We ran DFT-r2SCAN on a defect pair of the O vacancy and a Zn substitutional on Ga in beta-Ga₂O₃ (C2/m, #12) (charge state -1, O site with 3 Ga neighbours at 1.84–1.94 Å and Ga site with 6 O neighbours at 1.94–2.07 Å) (remark: such values missed their lab check, which had only other elements) and found that its initial-state Ga 2p binding-energy shift from the perfect crystal (mean over 2 atoms 2.3 Å from the defect's centre) is -0.22 eV. When a Si vacancy near the interface of HfO2/SiO2 on Si0.75Ge0.25(001) strained to Si (3.1 Å into the Si0.75Ge0.25 from interface 4, the lower (001) face of Si0.75Ge0.25 against SiO2, at a site bonded to 2 Ge + 2 Si, Fermi level at the VBM of Si0.75Ge0.25, against Si) is calculated with DFT-r2SCAN (remark: one site in one model; a nearby site is lower; a lower state of another sort isn't counted; not converged with the cell's size; not checked against measurements), the formation energy (charge +1) is 3.63 eV. We ran DFT-r2SCAN on cleavage through a sheet of Si on Mo sites in the (100) plane of Mo (Im-3m) (2.52 Si per nm² or 1 per 4 primitive cells of the plane, neutral cell, cut between atomic planes 1.58 Å apart) (remark: r2SCAN probably overstates the clean faces' magnetism) and found that its largest atomic magnetic moment (at a rigid opening of 2.2 Å) is 0.60 μB and its largest atomic magnetic moment (rigidly separated, far apart) is 0.64 μB. We ran DFT-r2SCAN on an O atom (bonded to 4 In; 3.49 Å from the defect) at an O vacancy (charge 0; the missing O was bonded to 3 In and 1 Zn; nearest metals In at 1.6 Å, Zn at 1.8 Å, In at 2.0 Å, In at 2.9 Å and In at 3.7 Å) in amorphous In-Zn oxide (In:Zn = 2:1) (remark: not checked against measurements; a learned potential made the glass; includes a lasting rearrangement of the glass; with the core hole its sign may differ) and found that its initial-state O 1s binding-energy shift (relative to its element's mean in the defect-free film) is 0.33 eV and its initial-state O 1s binding-energy shift (relative to the same atom without the defect) is 0.03 eV. When diffusion of Mo along the fcc Ir Σ5 (210)[001] symmetric tilt GB is calculated with DFT-r2SCAN (remark: this method missed its lab check), the activation energy including any defect formation (along [001]) is 2.94 eV, the activation energy including any defect formation (along [1-20]) is 3.30 eV, the activation energy in the easiest direction minus the bulk's is -1.70 eV and the activation energy in the easiest direction minus the bulk's, plus the segregation energy is -1.79 eV. We ran r²SCAN on HSE06 geometries on B on Al's site next to a vacancy of Al in wurtzite AlN (P63mc) (charge -1, spin 1, about C1 symmetry, nucleus: Al with 4 N at 1.87 to 1.93 Å, 4.55 Å from the atom with the most spin) and found that its quadrupole coupling eQVzz/h of ²⁷Al is 5.92 MHz and its net spin on the atom (in its Voronoi cell) is -0.005 electrons. When aluminum-doped Hf₀.₇₅Zr₀.₂₅O₂, antipolar orthorhombic phase (Pbca), 12.5% of cation sites doped, 3.12% of oxygen sites vacant as compensation (zero pressure, one Hf₂₁Zr₇Al₄O₆₂ SQS) is calculated with DFT-PBEsol (remark: not checked against measurements), the shortest edge of the pseudocubic cell is 4.997 Å, the middle edge of the pseudocubic cell is 5.062 Å and the longest edge of the pseudocubic cell is 5.158 Å. When the band of the Si-Cl stretch of Cl bonded to Si (one mode per cell) at the reacting site before the step Cl* + H* → HCl(g) (with one atom from each of two neighbouring top atoms that aren't dimerised (SiH-Cl and SiH-H); each site atom also has an outer H) on Si(001)-(2×1) slab with the remaining surface sites passivated by hydrogen (2.4 nm² surface cell) is calculated with DFT-PBEsol, the mean length of the stretching bonds is 2.078 Å. When the protonolysis channel of the gas-phase Ga(CH₃)₃ + (CH₃)₃CNH₂ reaction leading to Ga((CH₃)₃CNH)(CH₃)₂ + CH₄ is calculated with transition-state theory with Eckart tunneling on ωB97M-V//ωB97X-D3(BJ) (remark: this method missed its lab check on rates), the log10 of the reaction probability per collision (100 °C, high-pressure limit) is -14.0, the log10 of the reaction probability per collision (200 °C, high-pressure limit) is -12.5, the log10 of the reaction probability per collision (300 °C, high-pressure limit) is -11.3 and the log10 of the reaction probability per collision (400 °C, high-pressure limit) is -10.5. We ran r²SCAN on r²SCAN+rVV10 geometries on the reaction Si-O + HBr → Si-Br + H-O of one molecule with one Si-O bond in Hf₂Si₂O₅N₂ (amorphous) (at one 1.6 Å bond picked for a low transition state and for a low product, with the attacked Si bonded to 3 O and 1 N, and the leaving O to 1 Si and 1 Hf at an angle of 137° to the bond) (remark: not checked against measurements; a learned potential made the glass; other bonds change too; the search is unsure in glasses with a metal) and found that its energy of the molecule beside the bond before it reacts (relative to the free gas and the empty glass) is 0.85 eV. When heavily doped AlSb (F-43m) with 1.56% substitution of Al by Sn ([Sn] = 2.7×10²⁰ cm⁻³) (periodic impurity array (q = 0), undoped r2SCAN+rVV10 latt. params., w/o SOC) is calculated with TASK on r²SCAN geometries (remark: not checked against measurements; a negative gap means that bands overlap), the theoretical gap between the doped cell's filled and empty bands (at the sampled k-points) is -0.056 eV. We ran harmonic transition-state theory on optB88-vdW//rev-vdW-DF2 on the decomposition of Si₂Cl₆* into SiCl₂SiCl₃* and Cl* over Si-terminated C54 TiSi₂(111) with CH₃CH(CH₃)O preadsorbed at 3.7 × 10¹⁴ cm⁻² (supercell area of 1.36 nm²) (remark: the same calculation in rev-vdW-DF2 missed its lab check on clean surfaces' barriers; the surface itself rearranges; the barrier may be too low, as DFT didn't follow the whole path; may be too fast, as any rise to the separated fragments isn't counted) and found that its log10 of the forward rate constant in s⁻¹ (200 °C) is 5.2, its log10 of the forward rate constant in s⁻¹ (300 °C) is 6.6, its log10 of the forward rate constant in s⁻¹ (400 °C) is 7.6 and its log10 of the reaction probability per collision from the gas (300 °C, if the layer doesn't block it) is -3.7.